Calculated properties

At the r²SCAN+rVV10 level, Ba₄OPSb [I4mm] shows a V/N of 34.0 Å3/atom.